Calculated properties

| compound | system | theory | remark | quadrupole coupling constant C_Q of ¹¹⁵In [MHz] | quadrupolar asymmetry parameter ηQ |
|---|---|---|---|---|---|
| InGaZnO4 in the amorphous phase | In atom (with a share of the trapped electrons; neighbours O at 2.16, 2.16, 2.21 and 2.29 Å; nearest metal Zn at 2.79 Å; 1.71 Å from the defect) at an O vacancy (charge 0; the missing O was bonded to 1 In and 3 Zn; nearest metals Zn at 1.6 Å, In at 1.7 Å, Zn at 1.8 Å, Zn at 2.8 Å and Zn at 3.3 Å) | LAK on r²SCAN geometries | such values missed their lab check, which had only other elements; a learned potential made the glass; includes a lasting rearrangement of the glass | -154 | 0.58 |